First-principles data

crystal  symmetry  case  theory  remark  ΔEf [eV]
SrCaIr2Si2  P4mm  neutral Si vacancy (site 1 of 2), 24-atom cell, from the pure elements  r²SCAN  -  3.17
aluminum tungsten oxide (Al2WO6)  P-31m  neutral Al vacancy, 27-atom cell, μi = μi(pure element)  TM  -  11.36
hafnium zirconium titanium sulfide (Hf2ZrTi2S10)  P-3m1  neutral Ti vacancy, 45-atom cell, μi = μi(pure element)  SevenNet-l3i5+D3(BJ) (machine-learned potential)  doubtful  5.25
InGa5As5Sb  Pm  neutral interstitial As, 24-atom cell, μi = μi(pure element)  LDA  doubtful: it includes the strain energy of another functional's geometry  2.46
Fe2Pd6Au intermetallic  Fmmm  neutral Pd vacancy (next to 2 Au, 2 Fe and 8 Pd), 27-atom cell, μi = μi(pure element)  GGA-PBEsol  -  1.54
Ti3Ni4Ge2Si2  C2/m  neutral interstitial H, 33-atom cell, μi = μi(pure element)  PET-OMAD-S (machine-learned potential)  -  0.32
calcium tin sulfide (Ca2SnS4)  Pbam  neutral interstitial H, 28-atom cell, μi = μi(pure element)  MACE-MPA-0 (machine-learned potential)  -  0.10
tantalum germanide (TaGe2)  P3212  neutral Ta vacancy, 27-atom simulation cell, Ge-rich chemical potentials  MACE-MPA-0 (machine-learned potential)  -  1.34
Sc9ZrAl2  P4/mmm  neutral Zr-on-Sc antisite (site 3 of 4), 24-atom cell, from the pure elements  LDA  doubtful: it includes the strain energy of another functional's geometry  0.06
Ti3TaCo8 intermetallic  R3m  neutral Co vacancy (site 4 of 4), 36-atom cell, μi = μi(pure element)  PET-OMat-S (machine-learned potential)  -  1.70
Cd2STe  I-42d  neutral Cd interstitial, 40-atom cell, from the pure elements  SOGGA  doubtful: it includes the strain energy of another functional's geometry  1.72
tantalum tungsten sulfide (TaWS4)  R3m  neutral Ta-on-W antisite, 24-atom cell, μi = μi(pure element)  HSE06+D3(BJ)  doubtful: it includes the strain energy of another functional's geometry  -1.01
Ge2BiGaTe5  R3m  neutral Ge vacancy (site 2 of 2), 36-atom cell, μi = μi(pure element)  HSE06  doubtful: it includes the strain energy of another functional's geometry  0.54
vanadium ruthenium cobalt silicide (VRuCoSi3)  R3m  neutral Ru-on-Co antisite, 24-atom cell, μi = μi(pure element)  r²SCAN  -  0.24
Ag5Cu3  Cm  neutral Ag vacancy (site 2 of 4), 32-atom cell, Cu-rich  r²SCAN  -  1.07
Ge7Si9  Cm  neutral Si vacancy (site 4 of 9), 48-atom simulation cell, Ge-rich chemical potentials  PET-OMat-S (machine-learned potential)  -  3.45
Zr3Co4Ge2Si2  Immm  neutral Si vacancy, 33-atom cell, μi = μi(pure element)  GGA-PBEsol  -  4.20
Al2GeSiO7  Cc  neutral Ge-on-Si antisite, 44-atom cell, μi = μi(pure element)  GGA-PBEsol  doubtful: the cell isn't fully relaxed  3.50
Ti7Al intermetallic  Fm-3m  neutral Al-on-Ti antisite (next to 2 Al and 10 Ti), 32-atom simulation cell, Ti-rich chemical potentials  AM05  doubtful: it includes the strain energy of another functional's geometry  -0.18
barium zirconium tungsten nitride (BaZrWN4)  P21/m  neutral N vacancy (site 2 of 3), 28-atom cell, μi = μi(pure element)  SevenNet-l3i5 (machine-learned potential)  -  2.74
Zr2TiIn intermetallic  P4/mmm  neutral In vacancy, 32-atom cell, μi = μi(pure element)  GGA-PBEsol  -  3.55
B3P2As  P3m1  neutral As vacancy, 24-atom cell, from the pure elements  LAK  doubtful: it includes the strain energy of another functional's geometry  4.88
scandium indium aluminum nitride (Sc3In2Al3N8)  P2/m  neutral N vacancy (site 1 of 3), 32-atom cell, μi = μi(pure element)  r²SCAN  -  4.78
ScCoTiSi2  C2/m  neutral Sc-on-Ti antisite, 30-atom cell, from the pure elements  r²SCAN  -  -0.14